Computed values

According to LDA, zinc blende GaN with Be on 4.17% of the cation sites and Ge on 4.17% of the cation sites (stress-free, one quasi-random Ga44Be2Ge2N48 cell) (remark: the same calculation in HSE06 missed its lab check) has a computed band gap (counting any defect levels) of 1.89 eV.
According to r²SCAN, a defect pair of the copper interstitial and a calcium substitutional on hafnium in monoclinic hafnium(IV) oxide (charge -1, atom: O with 1 Cu at 1.97 Å, 2 Hf at 2.04 to 2.10 Å and 1 Ca at 2.30 Å, 2.0 Å from the defect) has a Bader charge of O (ground state) of -1.29 e and a change in the Bader charge of O (from the perfect crystal) of 0.01 e.